Computed values

| Compound | Symmetry | Case | Theory | Formation energy [eV] |
|---|---|---|---|---|
| CuMg30AlO32 | P4/mmm | neutral O vacancy, O-rich | DFT (r2SCAN) | 5.82 |
| Ru2NiBa3O9 | #194 | neutral O vacancy defect (VO), O-rich | DFT (r2SCAN) | 3.58 |
| MgHgZn2Se4 | I-4 | neutral Se vacancy, Se-rich | r2SCAN+rVV10 | 2.53 |
| ordered CdTe0.2Se0.8 | #156 | neutral Cd vacancy defect (VCd), Cd-rich | r2SCAN+rVV10 | 1.96 |
| PdCuKSe5 | #11 | neutral Cu vacancy defect (VCu), Cu-rich | DFT (r2SCAN) | 0.91 |
| GaCd2CuTe4 | #82 | neutral Cd vacancy defect (VCd), Cd-rich | r2SCAN+rVV10 | 1.71 |
| Pt2RbS3 | #166 | neutral Pt vacancy defect (VPt), Pt-rich | DFT (r2SCAN) | 2.68 |
| BiAs | #160 | neutral As vacancy defect (VAs), As-rich | r2SCAN+rVV10 | 1.53 |
| GeSiTe3 | #148 | neutral Ge vacancy defect (VGe), Ge-rich | r2SCAN+rVV10 | 1.56 |
| Hf15SiO32 | P1 | neutral O vacancy, O-rich | DFT (r2SCAN) | 6.21 |
| MgGe(BO3)2 | R-3 | neutral O vacancy, O-rich | DFT (r2SCAN) | 6.00 |
| Zn2IrLi | #225 | neutral Li vacancy defect (VLi), Li-rich | DFT (r2SCAN) | 1.33 |